First-principles data

[HSE06@PBE] magnesium selenate in Cmcm, biaxial ε∥ = +3%, (001) plane: computed minimum vertical band gap = 4.832 eV
[r²SCAN] lanthanum disilicate in P2₁/m: computed minimum vertical band gap = 5.482 eV
[PBEsol] Al₂CS in R3m, biaxial ε∥ = -2%, (0001) plane: computed minimum vertical band gap = 1.569 eV
[HSE06] Pb₅SSe₂Te₂ in R3m, biaxial ε∥ = +1.2%, (0001) plane: computed minimum vertical band gap = 0.862 eV